Pnma SrZrO3(010) on P-6m2 WN(10-10); r2SCAN+rVV10 (remark: an idealized interface; this method failed its lab check); frozen-ion inverse interfacial capacitance: 1.8 m²/F; ΔEOT in the optical (ion-clamped) limit: 0.6 Å
AlF<sub>3</sub>(10-14) grown on TiAl(101); r2SCAN+rVV10 (remark: an idealized interface; this method failed its lab check); frozen-ion inverse interfacial capacitance: 0.0 m²/F; ΔEOT in the optical (ion-clamped) limit: 0.0 Å
AlN(10-10) grown on TiN(100); r2SCAN+rVV10 (remark: an idealized interface; this method failed its lab check); frozen-ion inverse interfacial capacitance: -0.5 m²/F; ΔEOT in the optical (ion-clamped) limit: -0.2 Å
C2/c Y2SiO5(20-1) on phosphorene, which rearranged; r2SCAN+rVV10 (remark: an idealized interface; this method failed its lab check); frozen-ion inverse interfacial capacitance: 2.0 m²/F; ΔEOT in the optical (ion-clamped) limit: 0.7 Å
Pnma LaScO3(001) on Pm-3m RuAl(110); r2SCAN+rVV10 (remark: an idealized interface; this method failed its lab check); frozen-ion inverse interfacial capacitance: -1.5 m²/F; ΔEOT in the optical (ion-clamped) limit: -0.5 Å
trigonal GeO<sub>2</sub>(10-10) grown on Au(111); r2SCAN+rVV10 (remark: an idealized interface; this method failed its lab check); frozen-ion inverse interfacial capacitance: -3.5 m²/F; ΔEOT in the optical (ion-clamped) limit: -1.2 Å
C2/m Al2O3(100) on Im-3m Nb(110); r2SCAN+rVV10 (remark: an idealized interface; this method failed its lab check); frozen-ion inverse interfacial capacitance: -0.8 m²/F; ΔEOT in the optical (ion-clamped) limit: -0.3 Å
SiC<sub>2</sub>N<sub>4</sub>(111) (distorted by relaxation) grown on TiAl(101); r2SCAN+rVV10 (remark: an idealized interface; this method failed its lab check); frozen-ion inverse interfacial capacitance: -4.0 m²/F; ΔEOT in the optical (ion-clamped) limit: -1.4 Å
HfO<sub>2</sub>(010) [Pbca] grown on Ta(100); r2SCAN+rVV10 (remark: an idealized interface; this method failed its lab check); frozen-ion inverse interfacial capacitance: -2.6 m²/F; ΔEOT in the optical (ion-clamped) limit: -0.9 Å
Mg(OH)<sub>2</sub>(0001) grown on Ir(111); r2SCAN+rVV10 (remark: carriers leaked into the film; an idealized interface; this method failed its lab check); frozen-ion inverse interfacial capacitance: -1.6 m²/F; ΔEOT in the optical (ion-clamped) limit: -0.6 Å
Pm-3m BaZrO3(100) on Fm-3m Au(100); r2SCAN+rVV10 (remark: an idealized interface; this method failed its lab check); frozen-ion inverse interfacial capacitance: -0.7 m²/F; ΔEOT in the optical (ion-clamped) limit: -0.2 Å
MgF<sub>2</sub>(100) grown on WN(10-10), which rearranged; r2SCAN+rVV10 (remark: an idealized interface; this method failed its lab check); frozen-ion inverse interfacial capacitance: 3.7 m²/F; ΔEOT in the optical (ion-clamped) limit: 1.3 Å